DFT results

PBEsol gives fct CoPt a DOS within ~0.2 eV of EF of 1.106 states/eV per atom, a mean Fermi speed of 3.952 10⁵ m/s, a spin polarisation near the Fermi level of -61.51 %, a Voigt–Reuss–Hill shear modulus of 125.8 GPa, a VRH Young's modulus of 323.7 GPa and a stiffness matrix element C11 of 486.0 GPa. When CoPt (phase not stated) is measured, the Young's modulus is 196.13 GPa (tempered after quenching, partly ordered). PBE gives NbO2 (space group P42/mnm) (on the lattice of TiO2) a DOS within ~0.2 eV of EF of 0.603 states/eV per atom. PBE predicts that KLaPt₂Sb₂ (space group Pmm2, #25) (biaxially strained by -0.5% in the (001) plane) has a DOS within ~0.2 eV of EF of 0.558 states/eV per atom, an energy difference ΔE with respect to the unstrained lattice of 0.346 meV per atom and an avg. in-plane stress (+ = tension) of -0.406 GPa. rev-vdW-DF2 predicts that Cd₂PI (space group R3̄m, #166) has a DOS within ~0.2 eV of EF of 0.212 states/eV per atom and a mean Fermi speed of 5.159 10⁵ m/s. LDA (VWN) predicts that WTaSe₂Te₂ (space group P3m1, #156) has a DOS within ~0.2 eV of EF of 0.541 states/eV per atom. PBEsol predicts that ordered W₀.₆Mo₀.₄N (space group Cm, #8) (biaxially strained by -0.5% in the (100) plane) has a DOS within ~0.2 eV of EF of 0.505 states/eV per atom, an energy difference ΔE with respect to the unstrained lattice of 0.984 meV per atom and an avg. in-plane stress (+ = tension) of -3.179 GPa. LDA predicts that Al₂NAs (space group Pmn2₁, #31) has a DOS within ~0.2 eV of EF of 0.085 states/eV per atom. PBEsol gives ordered CoGe₀.₄Si₀.₆ (space group C2/m, #12) (biaxially strained by +0.75% in the (001) plane) a DOS within ~0.2 eV of EF of 0.542 states/eV per atom, a spin polarisation near the Fermi level of 1.48 %, a highest spin magnetic moment among all atomic sites of 0.567 μB, an energy difference ΔE with respect to the unstrained lattice of 0.643 meV per atom and an avg. in-plane stress (+ = tension) of 1.404 GPa.